First-principles data

According to DFT (r2SCAN), WSi2(110)/Si(001) interface with Sb substituted for Si (1.12×10¹⁴/cm²) (remark: a nearly equal site gives another shift; an idealized interface; this method failed its lab check) has an energy relative to the main interface site (in place of Si, in the interior of Si) of 0.89 eV, an energy relative to the main interface site (in place of Si, in the seventh atomic layer of Si) of 0.70 eV, an energy relative to the main interface site (in place of Si, in the third atomic layer of Si) of 0.30 eV, an energy relative to the main interface site (in place of Si, in the second atomic layer of Si) of 0.09 eV, an energy relative to the main interface site (in place of Si, in the first atomic layer of Si) of 0.00 eV and an energy relative to the main interface site (in place of Si, in the interior of WSi2) of 2.45 eV.